Simulation summary

## cleavage reaction N2H4(a) → 2 NH2(a) on the (CH3)3CN-covered Mo(110) facet (1.7 (CH3)3CN per square nanometre), 1.75 nm² of surface per periodic cell
harmonic transition-state theory on r2SCAN+rVV10//rev-vdW-DF2 results
remark: the same calculation in rev-vdW-DF2 missed its lab check on clean surfaces' barriers; any barrier to entering the layer is left out
log10 of the reaction probability per collision from the gas (300 °C, if the layer doesn't block it): 0.0

## reaction Ru(cymene)(chd)* → Ru(cyclo[CH2CHCHCHCHCH])(cymene)* + H* on Ru(0001) precovered with 10.1 H per nm², 1.59 nm² cell, chd: 1,3-cyclohexadiene, cymene: p-cymene
harmonic transition-state theory on rev-vdW-DF2 results
remark: this method missed its lab check on clean surfaces' barriers; the search may have missed a lower arrangement of the layer; any barrier to entering the layer is left out; may be too fast, as any rise to the separated fragments isn't counted
log10 of the reaction probability per collision from the gas (300 °C, if the layer doesn't block it): 0.0

## the reaction RhCl(CO)2* → Rh(CO)2* + Cl* on Rh(111) precovered with 6.0 Cl per nm², 1.01 nm² cell
harmonic transition-state theory on optB88-vdW//rev-vdW-DF2 results
remark: the same calculation in rev-vdW-DF2 missed its lab check on clean surfaces' barriers; any barrier to entering the layer is left out; no saddle, and the path may rise further; may be too fast, as any rise to the separated fragments isn't counted
log10 of the reaction probability per collision from the gas (300 °C, if the layer doesn't block it): -3.7